According to r2SCAN molecular dynamics, the recoil ejection of F from the surface of F/W(110) at a coverage of 21.2 atoms/nm² (one trajectory with 6.779 eV imparted along the outward normal to the topmost atom, F, held to the surface by 1 F-W bond, 0.85 nm² surface cell at 0 K) has a force pulling the F back (at 6.86 fs) of 4.73 eV/Å, a force pulling the F back (at 15.55 fs) of 3.19 eV/Å, a force pulling the F back (at 27.18 fs) of 1.48 eV/Å, a force pulling the F back (at 39.39 fs) of 0.73 eV/Å and a force pulling the F back (at 56.79 fs) of 0.33 eV/Å.
According to r2SCAN + T-matrix and Boltzmann transport, a vanadium atom occupying an aluminum lattice site in alpha-Al₂O₃ (zero charge, 2 unpaired e⁻, directional avg.) (remark: this method missed its lab check; leaves out scattering by the defect's spin or reorientation) has a threshold defect concentration (lowering the lattice thermal conductivity at 300 K by 10%) of 1.2e+20 cm⁻³.
At the r2SCAN ΔSCF on r2SCAN+rVV10 geometries level, an S atom (in F3S; bonded to 3 F, and to Ge of the surface) of reacted SF4 (split into F3S (on Ge) and F (on Si)) on (100)-oriented Si₀.₅Ge₀.₅ in the 2×1 dimer reconstruction with one chemisorbed H at every dimer atom (coverage 0.82 × 10¹⁴ cm⁻²) (remark: not checked against measurements; one random arrangement of the alloy; other products may be lower; less sure, as electrons probably drifted into a level that the hole pulls down) shows a core-level S 2p3/2 binding-energy shift (relative to S bonded to 4 F in gaseous SF4) of -6.36 eV and a final-state (screening) part of the S 2p3/2 shift (relative to S bonded to 4 F in gaseous SF4) of -3.25 eV.
At the HSE06 on r2SCAN geometries level, a Zn atom (bonded to 4 O; 3.68 Å from the defect) at interstitial H (charge -1; as a hydroxyl; nearest metals Zn at 2.5 Å, Zn at 2.7 Å, In at 2.8 Å, In at 2.8 Å and In at 2.9 Å) in amorphous In-Zn oxide (In:Zn = 5:1) (remark: such values missed their lab check; a learned potential made the glass; it may ionize in a larger cell; metals trap two of the electrons, and in HSE06 such forms are almost never as stable as charge +1) shows a quadrupole coupling C_Q of ⁶⁷Zn of 21.4 MHz.
At the HSE06 hybrid DFT level, a Ga vacancy with extra H near the interface of a-HfO₂ deposited on a-InGaZnO₄ (z = 1.0 Å into amorphous InGaZnO₄, with z = 0 at interface 1) (remark: one site in one model; a metastable level; the glass itself may hold the carrier; includes a wider rearrangement of the stack; an unsure charge correction; this method missed its lab check) shows a transition level above valence band of amorphous InGaZnO4 (+3/+2) of 1.81 eV.
According to r2SCAN molecular dynamics, one impact of a neutral 75 eV Ar atom on Si(100)-(2×1) with Br-saturated dimers (1 Br on each dimer Si) (along the surface normal, aimed 0.1 Å off the outermost atom (Br), line of flight 0.10 Å from Br located 2.1 Å above the top and 0.70 Å from Si at the top, substrate at 0 K, depths positive below the host's highest atom, negative above) (remark: one trajectory, not a mean) has a kinetic energy of the slab (at 0.7 fs) of 0.00 eV, a kinetic energy of the slab (at 4.1 fs) of 0.00 eV, a kinetic energy of the slab (at 7.5 fs) of 0.00 eV, a kinetic energy of the slab (at 11 fs) of 0.05 eV, a kinetic energy of the slab (at 14.8 fs) of 2.92 eV and a kinetic energy of the slab (at 16.6 fs) of 15.75 eV.
According to B3LYP-D4/C-PCM, the first transition state in the aqueous cleavage of the Si-Ge bond of SiH2-Ge on an edge of a ten-atom cage cut from silicon and capped with H, as on a (100) face, with Si elsewhere (a cluster model of SiGe) by F⁻ (3 further explicit waters, etchant at 1 mol/L, associative path; at this point: Si-F forms) has a Si-Ge distance (bond to the leaving group) of 2.458 Å, a magnitude of the imaginary frequency of 107 cm-1, a Si-F distance (forming bond) of 2.270 Å and an angle between the forming bond and the bond to the leaving group of 173 degrees.
According to r2SCAN on HSE06 geometries, a zirconium atom occupying an yttrium lattice site (Zr_{Y}) in bixbyite Y₂O₃ (charge 0, spin 1/2, on the Y site with 6 O at a mean 2.28 Å, about C3 symmetry, nucleus: O with 1 Zr at 2.25 Å and 3 Y at 2.29 to 2.33 Å, 2.25 Å from the atom with the most spin, mean of 3 alike) (remark: in a test radical the isotropic part was over 25% off the all-electron value) has an isotropic ¹⁷O hyperfine coupling a of -4.62 MHz and an axial ¹⁷O hyperfine coupling b (A∥ = a + 2b) of -1.52 MHz.
According to r2SCAN+rVV10, (Ca, Hf)-codoped Al₀.₆₇Sc₀.₃₃N in the rocksalt structure (4.17% and 4.17% of cation sites, respectively) (unstressed, disorder represented by a single Al₂₈Sc₁₆Hf₂Ca₂N₄₈ quasirandom cell) (remark: this method missed its lab check) has an energy relative to the wurtzite phase of 86.4 meV per formula unit.
According to PBEsol at r2SCAN's lattice, a vacancy of Sc next to interstitial H in cubic Sc2O3 (Ia-3) (charge -2, C1 symmetry, local vibrational mode: the highest of 3, mainly a stretch of O-H) (remark: rough, as the stretch pulls hard on its neighbours) has a harmonic wavenumber of 3145 cm-1.
According to r2SCAN+rVV10, a single W adatom on Au(111) under 1.5% of biaxial tension (remark: the adatom is metastable, as it's lower once it enters or rearranges the surface) has an energy change on exchange with a surface atom of -1.915 eV.
At the DFT (PBEsol) level, the band of the bend of OH bonded to Si (mixed with the Si-O stretch of OH bonded to Hf and Si; motion of the slab's own bonds; one mode per cell) at the reacting site after the step O-Hf(OMe)3* + H2S → O-Hf(OMe)2(SH)* + MeOH (earlier: Hf(OMe)4 monomer binds at O-H and loses OMe as MeOH) on (101) surface of α-cristobalite SiO₂ with 4.9 Q³ silanols/nm² (simulation cell of 1.6 nm²) (remark: not checked against measurements; the product may have lower forms; less sure, as it couples to atoms that were held; rough, from few k-points) shows an infrared intensity (per cell, summed over both in-plane directions) of 300 km/mol.
At the r2SCAN+rVV10 level, a shorted MIM structure with rhodium-terminated RhAl(001) plates and a (001)-oriented P4mm KNbO₃ insulator (16 cation planes thick, ending in NbO2 below and KO above, CsCl-type RhAl strained to fit the film, abrupt single-domain model, polarized toward the top interface, reached by spontaneous reversal from the opposite polarity) (remark: not checked against measurements) shows a mean out-of-plane polar cation-anion offset in the bulk of 0.14 Å.
According to HSE06 on r2SCAN geometries, an O atom (bonded to 2 In, 1 Ga and 2 Zn; 3.29 Å from the defect) at an O vacancy with one H 3.1 Å away (charge -1; as H on metal; the missing O was bonded to 2 Ga and 1 Zn; the metals nearest to the vacant site are In at 1.8 Å, Zn at 2.1 Å, Ga at 2.7 Å, In at 3.0 Å and Ga at 3.1 Å) in a-In–Ga–Zn–O with cation ratio In:Ga:Zn = 1:1:2 (remark: such values missed their lab check; a learned potential made the glass; it may ionize in a larger cell; metals trap two of the electrons, and in HSE06 such forms are almost never as stable as charge +1) has a quadrupole coupling C_Q of ¹⁷O of -1.49 MHz.
According to PBEsol on HSE06 geometries, Tc on Ti's site in tetragonal SrTiO3 (I4/mcm) (charge +1, spin 1, about C1 symmetry, nucleus: Ti with 6 O at 1.89 to 2.01 Å, 3.91 Å from the atom with the most spin) (remark: some of the distortion may be the host's own) has a net spin on the atom (in its Voronoi cell) of 0.040 electrons.
At the r2SCAN meta-GGA level, Sb on Ga's site in zinc-blende GaSb (F-43m) (net spin 1 μB at charge +1 and 0 μB at charge 0) (remark: one charge would lose its carrier to a band) shows a mass-weighted displacement ΔQ between the charge states (+1/0) of 1.70 amu^½ Å and a largest displacement of an atom between the charge states (+1/0) of 0.06 Å.